First-principles data

LDA run on Mn4N in Pm-3m finished: density of states within about 0.2 eV of the Fermi energy = 0.922 states/eV per atom, spin polarization ratio near the Fermi energy = 54.87 %, maximum local spin moment = 2.619 Bohr magnetons; vs observed: ordered moment 0.9 μB (perovskite type, for Mn, Mn(f) site, antiparallel to Mn(e))
r2SCAN run on C38H22 in P21/c, at 2 GPa (remark: doubtful) finished: electron effective mass = 2.68 m_e
rVV10 run on C4Br6 in C2/m finished: atomic volume = 29 A^3/atom
r2SCAN+D3(BJ) run on C6H14N2 in P2_1/c, +2.25% biaxial strain in the (001) plane, other dimensions held (remark: doubtful) finished: direction-averaged hole mass mh (harmonic mean) = 2.378 m_e
OFR2 run on ScTiNi2 in P4/mmm finished: density of states within about 0.2 eV of the Fermi energy = 0.943 states/eV per atom, average band velocity magnitude at EF = 3.388 10⁵ m/s
r2SCAN run on Ca4HgSe5 in R-3m finished: theoretical density = 4.856 g/cm3, nearest-neighbor distance averaged over all atoms = 2.950 Å, lattice parameter along the a axis = 4.200 Å, unit-cell edge length c = 50.76 Å, ⟨d⟩ from the Hg site to its 6 NNs = 2.905 Å
PBEsol run on Lu5IrIn4 in P4/mmm finished: density of states within about 0.2 eV of the Fermi energy = 0.660 states/eV per atom
LDA run on Os4IrCoSi2 in P-4m2 (remark: without LO-TO splitting) finished: maximum zone-center phonon frequency (no LO-TO splitting) = 281 cm^-1
PET-OMat-S (machine-learned potential) run on V3Fe2 in P4/mmm finished: Voigt–Reuss–Hill shear modulus = 63.86 GPa, Young's modulus (Voigt–Reuss–Hill average) = 172.7 GPa, elastic constant C11 = 265.4 GPa, elastic constant C12 = 171.1 GPa, elastic constant C13 = 149.0 GPa, elastic constant C33 = 281.6 GPa
HSE06 run on Cd8SeS3Te4 in C2, on the lattice of Hg8SeS3Te4 finished: theoretical smallest valence-to-conduction band gap at the same k-point = 1.491 eV
r2SCAN run on HfTa4Fe in C2/m finished: theoretical density = 15.16 g/cm3, nearest-neighbor distance averaged over all atoms = 2.755 Å, lattice parameter along the a axis = 10.15 Å, lattice parameter b = 3.235 Å, unit-cell edge length c = 6.815 Å, lattice parameter β (conventional cell) = 110.2 °
PBEsol run on Fr8ZrTiTe8 in Amm2 (remark: doubtful) finished: direction-averaged hole mass mh (harmonic mean) = 1.375 m_e
HISS run on Ni4Ag3In3 in P2/m finished: atomic volume = 17 A^3/atom
r2SCAN run on MnGeO3 in R32 (remark: not the ground state) finished: formation enthalpy = -1.8 eV atom⁻¹
r2SCAN run on Li2ZnSiS4 in I-4 finished: elastic constant C33 = 65.46 GPa, elastic constant C44 = 36.44 GPa, VRH Poisson's ratio = 0.291, longitudinal wave velocity of the polycrystalline aggregate = 5.625 km/s, vt (polycrystal) = 3.053 km/s, θD^el = 377.2 K
vdW-DF-cx run on ZrNbSi2Bi2 in P4mm, +2.4% uniaxial strain along [001] finished: density of states within about 0.2 eV of the Fermi energy = 0.309 states/eV per atom